Compound & Space group & System & Method & Result \\
\hline
Sc3RhNi2Sn3 & P-62m, no. 189 & (10-10) surface plane, 12.6 Å thick film & PBEsol & density of states within about 0.2 eV of the Fermi energy 0.626 states/eV per atom \\
K2Li2SeTe & P4mm, no. 99 & neutral V_Se defect, 48-atom supercell, referenced to the pure elements & PET-OMat-S+D3(BJ) (machine-learned potential) & formation enthalpy 4.54 eV \\